- Al2TeSe4 [I4/m], at 1 GPa: MS2 calculated direct band gap 2.098 eV
- Zr₂As [P4/nmm, No. 129]: r²SCAN volumetric mass density 7.186 g/cc, average distance from each atom to its closest neighbor 2.791 Å, length of lattice vector a 3.921 Å, c 7.737 Å, mean first-shell distance ⟨R⟩ for the Zr site 2.835 Å
- CaCdZnS3 [Cm]: r²SCAN lowest optical-branch frequency at the BZ center (negative for an imaginary mode) 53.97 cm-1, relative permittivity ε_r (electronic contribution, averaged over directions) 4.695, orientationally averaged refractive index in the long-wavelength limit 2.167
- Mg2SiGePSb3 [P1]: PBEsol harmonic mean of the directional hole effective masses 0.175 m_0, G_VRH 20.35 GPa, Hill Young's modulus E_H 53.72 GPa, maximum zone-centre vibrational frequency of the computational cell 428.6 cm-1, energy relative to the composition-weighted average of Mg₂Si₂PSb₃ and Mg₂Ge₂PSb₃ in their C2 forms -0.775 meV atom⁻¹, Poisson's ratio from the Hill-averaged bulk and shear moduli 0.320
- BaMg₂Sb₂O₈ [R3̄, No. 148]: PBEsol calculated band gap E_g 2.09 eV
- Ga₄C₃ [R3̄m, No. 166], (0001) plane strained biaxially by -0.8%: HSE06 lowest optical-branch frequency at the BZ center (negative for an imaginary mode) 102.7 cm-1
- CaMg₂ZnBi₂N₆ [P1, No. 1]: WC CBM effective mass 0.10 m_0
- Cr₂AlGaS₆ [Cm, No. 8]: LDA net magnetization 0.60 μB per atom
- ScHfN2 [P4/mmm]: SCAN average DOS within approximately ±0.2 eV of the Fermi level 0.211 states/eV per atom, Fermi velocity averaged over the Fermi surface 9.375 10⁵ m/s
- LaGeTaO₆ [P3̄1c, No. 163]: r²SCAN (remark: doubtful) harmonic mean of the directional hole effective masses 4.041 m_0
- Mo2Si3C5 [R3m], -0.5% uniaxial strain along [0001]: optB88-vdW average DOS within approximately ±0.2 eV of the Fermi level 0.336 states/eV per atom
- ScZnGaAl [Pmmm, No. 47]: r²SCAN lowest optical-branch frequency at the BZ center (negative for an imaginary mode) 124.3 cm-1